silicon diffusing through bulk aluminum by PBEsol (remark: the same calculation in r2SCAN missed its lab check) → migration barrier of the pair of substitutional Si and a vacancy on Al sites 0.57 eV